Task: estimate the DFT-PBEsol result for BiThAcTe in #123.
Answer: enthalpy of formation -1.0 eV per atom

Task: estimate the DFT (r2SCAN) result for SnPdLu in #189.
Answer: enthalpy of formation -0.9 eV per atom

Q: What does DFT (r2SCAN) give for ordered Na₀.₅Li₀.₅WNF₄ in #81?
A: The enthalpy of formation is -2.4 eV per atom.

Q: What does DFT (r2SCAN) give for IrLi in #194?
A: The enthalpy of formation is -0.3 eV per atom.